r2SCAN+rVV10 run on EtSH adsorbed on fluorinated β-Ga2O3(010), with 2.9 terminal F and 8.7 bridging F per nm², molecular adsorption, coverage 0.73 nm⁻² (remark: the surface is metastable, as it has a lower form; a bond of the surface opens) finished: shortest S-Ga bond length between adsorbate and surface = 2.36 Å, shortest donor-H-to-acceptor distance in S-H···F hydrogen bonds from the adsorbate = 1.99 Å, largest S-C bond length change upon adsorption = 0.015 Å, largest S-H bond length change upon adsorption = 0.010 Å
r2SCAN+rVV10 run on H2S/F-covered GaN(0001), 3 F per 4 top Ga, molecular adsorption, coverage 0.95 nm⁻² (remark: the slab has an unscreened polarization field; a bond of the surface opens) finished: shortest S-Ga bond length between adsorbate and surface = 2.37 Å, shortest donor-H-to-acceptor distance in S-H···F hydrogen bonds from the adsorbate = 1.74 Å, largest S-H bond length change upon adsorption = 0.031 Å